Calculated properties

Compound  Space group  Case  Functional  Remark  Result
Zn8Ag2Ir  Immm, no. 71  -  mBEEF  -  mean density of states in a window of roughly ±0.4 eV centred on EF 0.253 states/eV per atom
Sr2YCu3O6  P4/mmm  -  r2SCAN+D3(BJ)-ATM  -  mean density of states in a window of roughly ±0.4 eV centred on EF 0.175 states/eV per atom
SnGaIr2Ba  P4/nmm, no. 129  neutral Vac_Ga, supercell of 30 atoms  HISS  -  mean density of states in a window of roughly ±0.4 eV centred on EF 0.312 states/eV per atom
1T-niobium disulphide  -  Zn_Nb, x_Zn = 11.1%  r2SCAN+D3(BJ)  -  mean density of states in a window of roughly ±0.4 eV centred on EF 0.423 states/eV per atom
ordered Ta0.25Nb0.75AsSe  C2, no. 5  -  PBEsol  -  mean density of states in a window of roughly ±0.4 eV centred on EF 0.641 states/eV per atom; highest Γ-point phonon frequency of the simulation cell 286.6 cm^-1
Al4Co2CuRu  I4/mmm, no. 139  -  HSE06  -  mean density of states in a window of roughly ±0.4 eV centred on EF 0.199 states/eV per atom
Sb2AsS2  C2/m  Al substituting for S (3-fold site), 8.33% Al  BEEF-vdW  -  mean density of states in a window of roughly ±0.4 eV centred on EF 0.194 states/eV per atom
B2 RuAl  Pm-3m  Gd substituting for Ru, 6.25% Gd  HSE06  -  mean density of states in a window of roughly ±0.4 eV centred on EF 0.461 states/eV per atom; degree of spin polarisation around EF -2.25 %; net spin magnetisation per cell 7.982 μ_B; maximum site-projected spin moment 7.224 μ_B
W11Mo5  Pm  neutral W vacancy (site 1 of 8), 32-atom cell  BEEF-vdW  -  mean density of states in a window of roughly ±0.4 eV centred on EF 0.523 states/eV per atom
CoHfSr4O8  Cmmm, no. 65  neutral Vac_O (next to 1 Hf), supercell of 28 atoms  PBEsol  doubtful: the cell isn't fully relaxed  mean density of states in a window of roughly ±0.4 eV centred on EF 0.151 states/eV per atom; net spin magnetisation per cell 0.000 μ_B; maximum site-projected spin moment 0.000 μ_B
La2PdSb2  P63mc  neutral La vacancy (site 1 of 2), 40-atom cell  HSE06  -  mean density of states in a window of roughly ±0.4 eV centred on EF 0.267 states/eV per atom
Pt2Cu3  Pm  -  HISS  -  mean density of states in a window of roughly ±0.4 eV centred on EF 0.323 states/eV per atom